Computed values

- interstitial H in amorphous In-Sn-Zn oxide (In:Sn:Zn = 3:1:2), 16 sampled sites that can trap electrons, Fermi level at the conduction band minimum: HSE06 (relaxed in HSE06) (remark: a learned potential made the glass; not checked against measurements) share of sites whose stable charge is +1 100 %